First-principles data

We ran r2SCAN on orthorhombic Ba6Bi2Te3O18 (Immm) and found that its hole effective mass along a is 0.70 m_0, its effective hole mass parallel to b is 0.81 m_0 and its c-axis hole effective mass is 0.92 m_0.

We ran r2SCAN+rVV10 on monoclinic C4H14Cl4N2Pd (P21/c) and found that its c-axis hole effective mass is 1.3 m_0 and its effective hole mass parallel to b is 1.4 m_0.